[r2SCAN+rVV10] Sn(NMe2)4 adsorbed on bare Cu(111), coverage 0.67 per nm², intact (remark: partly dissociated, with a bond stretched by over 18%; at best metastable, as a reacted form is lower in r2SCAN+rVV10): min. d(Sn–Cu), adsorbate Sn to surface Cu = 2.70 Å, min. d(N–Cu), adsorbate N to surface Cu = 2.01 Å, largest change in Sn-N bond length on adsorption = 0.368 Å, largest change in C-N bond length on adsorption = -0.011 Å